Within DD-PBE0 on HSE06 geometries, the Ti–H complex (Ti(Hf)–H(i)) in ferroelectric orthorhombic hafnium dioxide (charge -2, spin 1/2, about C1 symmetry, nucleus: Hf with 7 O at 2.05 to 2.22 Å, 3.4 Å from the atom with the most spin) (remark: hardly checked against measurements for such a metal; the electron may be partly the host's own; the isotropic part lacks core polarization) is found to have an isotropic ¹⁷⁷Hf hyperfine coupling a of 5.81 MHz and an axial ¹⁷⁷Hf hyperfine coupling b (A∥ = a + 2b) of -0.14 MHz.